Calculated properties

crystal & space group & system & theory & remark & result \\
\hline
lithium nickel oxide (LiNi3O4) & Cmmm & - & r2SCAN+U & the magnetic order is undecided & magnetic moment per atom 0.1 μB/atom \\
vanadium oxide (VO2) & P-62c & gap: HSE06, wavelength: 589, thickness: 500 & r2SCAN+U with independent particles and HSE06's gap, at 589 nm & - & n at 589 nm (for ħω < direct Eg) 2.08; refractive-index anisotropy Δn at 589 nm (when below the direct energy gap) 0.099 \\